{"formula": "GaAlSb2", "sg": "P-4m2", "case": "W on Ga's site, an ordered alloy", "xc": "r²SCAN+rVV10", "r_min(W–Sb), charge state q = +1 [Å]": 2.67, "distance of the W atom from the lattice site, charge +1 [Å]": 0.06}